compound, symmetry, case, functional, remark, result, measured
thallium chromium tantalum oxide Tl2Cr3TaO8, No. 166, -, PBE+U, -, magnetization M 0.00 Bohr magnetons per atom, -
HfSn3S8, R-3m, -, HSE06@PBE, -, calculated energy gap 1.52 eV, -
ordered AlSe0.75S0.25, No. 187, -, PBE+D3(BJ), doubtful, c lattice constant 32.26 Å, -
GaIn2P2As, No. 119, -, LDA, -, VRH shear modulus G 36.14 GPa; Young's modulus (Voigt–Reuss–Hill average) 92.80 GPa; elastic constant C11 126.9 GPa; elastic constant C12 31.37 GPa; elastic constant C13 55.41 GPa, -
ordered Sc0.8In0.2N, No. 12, -, PET-MAD-S 1.6 (machine-learned potential), -, mean atomic volume 11.6 Å³ per atom, -
In3Al2As4Bi, No. 160, -, PBE+D3, -, enthalpy of formation -0.20 eV atom⁻¹, -
Sn2TiS4Se2, No. 156, -, rev-vdW-DF2, -, enthalpy of formation -0.72 eV atom⁻¹, -
lead titanium oxide PbTiO3, No. 160, -, HSE06, -, "calculated direct gap E_g,dir 3.696 eV", -
hafnium silicide HfSi, No. 65, -, r2SCAN, -, DOS within ~0.2 eV of E_F 0.423 states/eV per atom; mean Fermi speed 5.425 10⁵ m/s, -
ordered In0.5Ga0.5P, No. 156, under uniaxial strain of +0.8% in the [0001] direction, PBE0@PBE, -, calculated energy gap 2.24 eV, "unstrained In0.5Ga0.5P (alloy): band gap = 1.99 eV (13 K, direct)"
Al4P2AsSb, No. 25, -, PBEsol, doubtful, "relative permittivity ε_r (electronic contribution, averaged over directions) 9.775; n_avg (long-wavelength limit, mean over directions) 3.127", -
WMoS4, -, sheet, LDA, -, "calculated direct gap E_g,dir 1.709 eV", -
GeSiS2Se2, No. 5, "C2 site ordering, fraction of unlike pairs = 50%", LDA, -, enthalpy of formation -0.43 eV atom⁻¹, -
ZrSi2, Cmcm, -, PBEsol, -, DOS within ~0.2 eV of E_F 0.239 states/eV per atom, -
CdGeI6, -, "2D slab, both in-plane lattice constants changed by +1.6%", PBE+rVV10L, -, "calculated direct gap E_g,dir 0.515 eV", -
CsKHfF6, P3m1, +2.4% biaxial strain in the (0001) plane, LDA, -, calculated energy gap 6.84 eV, -
CoAl7, Pmmm, +0.5% biaxial strain in the (001) plane, PBEsol, -, DOS within ~0.2 eV of E_F 0.359 states/eV per atom; strain energy 0.437 meV atom⁻¹; mean in-plane normal stress in the tension-positive convention 0.979 GPa, -
hafnium zirconium titanium selenide HfZrTiSe6, -, "2D slab, both in-plane lattice constants changed by -2.4%", PBEsol, -, DOS within ~0.2 eV of E_F 0.205 states/eV per atom; strain energy 11.72 meV atom⁻¹; mean in-plane 2D stress (positive = tensile) -2.096 N/m, -
ZrHf2S3Se3, -, "2D slab, +2% uniaxial strain along the shortest lattice vector, other dimensions fixed", PBE, -, ionization potential (IP) 5.84 eV, -
ordered ZnS0.5Te0.5, No. 160, -, PBEsol, -, bulk modulus B_0 60 GPa, -
indium aluminum gallium sulfide InAl2GaS6, No. 146, "(11-20) biaxial strain, ε = +3.6%", PET-MAD-S 1.6+D3(BJ) (machine-learned potential), -, strain energy 23.58 meV atom⁻¹; mean in-plane normal stress in the tension-positive convention 5.328 GPa, -
tin zirconium oxide SnZrO3, No. 160, "(0001) biaxial strain, ε = -1%", r2SCAN, -, "calculated direct gap E_g,dir 3.225 eV", -
Ca-Mg-Sc compound CaMg4Sc, No. 187, -, MACE-MPA-0 (machine-learned potential), -, elastic constant C44 15.71 GPa, -
Co-Pd-Ni compound CoPd2Ni3, No. 5, -, PBEsol, -, minimum distance from Ni to its nearest neighbors 2.494 Å; maximum distance from Ni to its first-shell neighbors 2.774 Å, -